Crystal & Space group & System & Functional & Remark & Result \\
\hline
third transition state in the aqueous cleavage of the Si-Si bond of Si(SiH3)F2-SiH3 (a cluster model of silicon) by HF & - & 6 further explicit waters, etchant at 1 mol/L, associative path; at this point: 2 H transfers & ωB97M-V/SMD//B3LYP-D4 & - & intrinsic atomic orbital partial charge on the central silicon atom 1.66 e; leaving-silicon IAO charge -0.23 e \\
cubic Ir-Al compound IrAl & Pm-3m & suspended 1.17 nm diameter [100]-oriented nanowire, modeled as a periodic Al$_{12}$Ir$_{12}$ cell of 24 atoms & PBEsol on rescaled r2SCAN geometries & not checked against measurements & energy per atom relative to the bulk crystal at 0 K 0.745 eV/atom; effective surface energy γ$_{eff}$ at 0 K (excess energy per nominal area) 2.61 J/m2 \\
p(2×1)-O/Mo(110) (0.5 ML, threefold hollow) & - & Si atom (in C3H9Si; bonded to 3 C, and to O of the surface) of reacted SiMe3(OMe) (split into C3H9Si (on O) and CH3O (on Mo)), coverage = 0.89/nm2 & PBEsol ΔSCF on r2SCAN+rVV10 geometries & not checked against measurements; other products may be lower & core-level Si 2p3/2 binding-energy shift (relative to Si bonded to O and 3 C in gaseous SiMe3(OMe), after adding the adsorbate-free surface's work function) -0.11 eV \\
Ga DB backed by three N atoms near the GaN(0001)/Al$_2$SiO$_5$ interface & - & 0.9 Å into the GaN from interface 1, the Ga face, (0001), of GaN against Al2SiO5, total charge +1, reaction: Ga-H + H on an anion → bare Ga + H2 & HISS + transition-state theory with a kT/h prefactor & one path at one site in one model; not checked against measurements & log10 k$_r$ (s⁻¹, ZPE-corrected, T = 125 °C) 10.4; log10 k$_r$ (s⁻¹, ZPE-corrected, T = 400 °C) 11.6 \\
amorphous InGaZnO_x (In/Ga/Zn molar ratio 2/1/2) & - & O atom (bonded to 1 In, 1 Ga and 1 Zn at 1.83 to 2.08 Å), non-defective cell, melt-quench realization 1 & HSE06 on r2SCAN geometries & such values missed their lab check; a learned potential made the glass & electric quadrupole coupling constant C_Q of the O-17 nucleus 5.67 MHz \\
clean W(110) & - & reaction MoCl5 → MoCl4* + Cl* at a full inhibitor layer of CF3COOH (bound by CF3COOH → C2OF3* + O* + ½ H2; 3.4 per nm²), less one molecule per cell,, 1.48 nm² supercell & optB88-vdW//r2SCAN+rVV10 & not checked against measurements; from a constrained structure, not a true saddle & energy of the transition state with respect to the separated reactants -2.55 eV; change in transition-state energy on inhibition, inhibited minus uninhibited, most favourable site on each surface 3.44 eV \\
c-Si & - & interstitial Hf, charge +2, spin 1, about C3v symmetry, nucleus: Hf with 10 Si at 2.52 to 2.85 Å, part of the defect and with the most spin & r2SCAN on HSE06 geometries & the ground state is unsure & Voronoi spin population of the atom 0.541 electrons \\
Ca + Pb system (two neutral atoms in free space) & - & lowest-lying state found, unrestricted orbitals & scalar-relativistic r2SCAN & - & ⟨S²⟩ at 0.3 Å 2.01; ⟨S²⟩ at 0.35 Å 2.01; ⟨S²⟩ at 0.4 Å 2.01; ⟨S²⟩ at 0.45 Å 2.01; ⟨S²⟩ at 0.5 Å 2.02; ⟨S²⟩ at 0.6 Å 2.01 \\
the gas-phase dissociation RhF(NH2) → Rh(NH2) + F & - & - & r2SCAN-D4//ωB97X-D3(BJ) & not checked against measurements; a ground state's spin is unsure & bond strength (BDE, 0 K) 4.42 eV \\
reaction Ru(tmm)(CO)2* → Ru(CO)2* + tmm* on Ru(0001) precovered with 9.8 O per nm² & - & 1.02 nm² cell, tmm: trimethylenemethane & optB88-vdW//rev-vdW-DF2 & the same calculation in rev-vdW-DF2 missed its lab check on clean surfaces' barriers; the layer rearranges into a higher form than its reference, and a lower one may exist; the barrier may be too low, as DFT didn't follow the whole path; DFT didn't follow the whole path & E$_{TS}$ − E$_{IS}$, with the adsorbed reactant as initial state 3.42 eV; E$_a$,rev (from separately adsorbed products) 4.00 eV; difference in gas-referenced transition-state energy between the covered and clean surfaces (covered − clean) 4.19 eV \\
amorphous InGaZnO$_4$ & - & In atom (bonded to 5 O; 3.24 Å from the defect) at an O vacancy (charge +2; the missing O was bonded to 2 Ga and 1 Zn; nearest metals Ga at 2.1 Å, Zn at 2.2 Å, Ga at 2.6 Å, Zn at 3.0 Å and In at 3.2 Å) & DFT-r2SCAN & not checked against measurements; a learned potential made the glass; without the cell's charged background, about 0.2 eV higher per unit of positive charge; with the core hole its sign may differ & In 1s BE shift (initial state only) vs. mean In BE of the defect-free film 0.28 eV; In 1s binding energy shift without final-state effects, relative to the same atom in the absence of the defect 0.12 eV \\
orthorhombic platinum silicide Pt$_3$Si & Pnma & r²SCAN meta-GGA geometry, axes labelled b, a, c from longest to shortest & DFT-r2SCAN & - & ballistic conductance per unit area across the (111) plane 0.256 ×10¹⁵ S/m² \\
Al$_2$O$_3$(0001) (α phase, clean surface) & - & surface Al atom (bonded to 3 O, and to Br of the adsorbate; 0.5 Å above the adsorbate-free surface's top heavy atom) beside reacted SiBr4 (split into Br3Si (on Al and O) and Br (on Al)), coverage = 0.73/nm2 & PBEsol ΔSCF on r2SCAN+rVV10 geometries & its lab check passed, but had no case like this; other products may be lower & E$_B$(Al 2p3/2) − E$_B$(substrate Al 2p3/2) -0.70 eV \\
Si substituting for Al at the Σ5 (310)[001] symmetric tilt grain boundary in L12 Al3Sc & - & substituting for Al 1.9 Å from the boundary plane, one solute atom per 1.06 nm² & DFT-r2SCAN & not checked against measurements & impurity segregation energy with respect to a substitutional lattice site in bulk Al$_3$Sc (negative if bound) -0.55 eV \\
adsorbed SiI$_4$ on silicon-terminated MoSi$_2$(10-11) (hexagonal polymorph) & - & - & detailed balance with unit sticking on r2SCAN+rVV10//rev-vdW-DF2 & the same calculation in rev-vdW-DF2 missed its lab check on binding energies & log10(k$_{des}$/s⁻¹) at 200 °C 9.9; log10(k$_{des}$/s⁻¹) at 300 °C 11.0; log10(k$_{des}$/s⁻¹) at 400 °C 11.8 \\
reaction 9 Cu(dmap)2(g) + 22 Al(CH3)3(g) → Cu9Al4(s) + 18 Al(dmap)(CH3)2(g) + 30 CH3(g) & - & dmap: 1-dimethylamino-2-propoxide & ωB97M(2) with measured sublimation enthalpies and rev-vdW-DF2's formation energy of the solid & the same calculation in ωB97M-V missed its lab check & enthalpy of reaction at 298 K 6.73 eV \\
amorphous Ta$_2$O$_5$ with 4.7 OH/nm² & - & H2O adsorbed on a full inhibitor layer of trimethoxy(propyl)silane (bound by Si(nPr)(OMe)3 + H* → SiC5H13O2* + CH4O; 1.6 per nm²), 1.27 nm² supercell & ωB97M-V//r2SCAN+rVV10 & r2SCAN+rVV10 missed its lab check on layers' densities and losses; one patch of a glass that a learned potential made; the slab has a lower form & molecular ΔE$_{ads}$ (negative for binding) -0.49 eV \\
amorphous In-Ga oxide (In:Ga = 3:1) & - & O atom (of those within 4 Å) whose 1s level changes most at interstitial H (charge -1) & HSE06 ΔSCF on r2SCAN geometries & not checked against measurements; a learned potential made the glass; some sites aren't minima in HSE06; some sites include a lasting rearrangement of the glass; most sites probably have a lower form & O 1s ΔBE spread (1σ over 16 sites) 0.38 eV \\
Y + W system (two neutral atoms in free space) & - & lowest state found, referenced to the free atoms & scalar-relativistic Hartree-Fock & not checked against measurements & interaction energy ΔE$_{int}$ at 0.8 Å 600.8 eV; interaction energy ΔE$_{int}$ at 0.9 Å 369.3 eV; interaction energy ΔE$_{int}$ at 1 Å 230.6 eV \\
orthorhombic sodium gold germanide NaAuGe & Imm2 & r2SCAN-optimized geometry with lattice parameters a < b < c & PBEsol + Boltzmann transport with a constant mean free path & the same calculation in r2SCAN missed its lab check; so anisotropic that a polycrystal's value can lie far from the mean & ordinary Hall effect (OHE) coefficient in a weak a-axis magnetic field at 295 K (negative for electrons) 1.59 ×10⁻¹⁰ m³/C; ordinary Hall coefficient for B ∥ b and ω$_{cτ}$ ≪ 1 at 295 K (R$_H$ < 0 for electrons) 2.00 ×10⁻¹⁰ m³/C; low-field ordinary R$_H$ (295 K, H ∥ c) 4.48 ×10⁻¹⁰ m³/C; direction-averaged initial slope dρ_H/dB of the ordinary Hall resistivity at 295 K (negative if electron-like) 2.69 ×10⁻¹⁰ m³/C \\
t-HfO$_2$ (101) slab in vacuum (P42/nmc, 4 cation layers) & - & orientation given in the axes of a 3.6 × 3.6 × 5.2 Å cell, both faces clean & PBEsol on r2SCAN+rVV10 geometries & not checked against measurements & γ$_{surf}$ (mean of both faces) 1.2 J/m2; energy with respect to the bulk monoclinic (P21/c) phase 566.8 meV per cation; parent bulk phase energy with the monoclinic (P21/c) bulk set to zero 134.8 meV per cation; absolute vacuum-level difference between the two surfaces 0.00 eV \\
gaseous TaCl4(OPh) & - & name: tetrachloro(phenoxo)tantalum & ωB97X-D3(BJ) & - & minimum Ta–Cl distance between central atom and ligand 2.279 Å; center-to-ligand d$_{max}$(Ta–Cl) 2.329 Å; d(Ta–O) 1.858 Å; smallest Cl–Ta–Cl valence angle 89 deg; maximum Cl-Ta-Cl angle 121 deg; smallest angle between Ta–Cl and Ta–O bonds at the same Ta atom 88 deg \\
Ne + Cd system (two neutral atoms in free space) & - & for the lowest state found, signed by the polarity of the cadmium end & scalar-relativistic r2SCAN & - & dipole at 3 Å internuclear separation -0.35 D \\
cubic Ge & Fd-3m & fully relaxed (111)[-1-12] shear deformation & HSE06 on r2SCAN geometries & the same calculation in r2SCAN missed its lab check; a rough estimate, from a coarse k-mesh; in r2SCAN an instability sets in before the peak & theoretical strength in shear τ$_{th}$ (estimated at the strain of the r²SCAN stress peak) 9.98 GPa \\